When rhombohedral BrNTi (R-3m) is calculated with r²SCAN+rVV10, the average electron effective mass is 1.28 m₀.